compound	case	method	remark	gallium-71 quadrupolar coupling C_Q [MHz]
low-density non-crystalline InGaZnO<sub>4</sub> (mass density 5.53 g/cm³)	Ga atom (bonded to 4 O at 1.79 to 1.92 Å), defect-free, quenched sample 6	LAK on r²SCAN geometries	such values missed their lab check; a learned potential made the glass	-23.5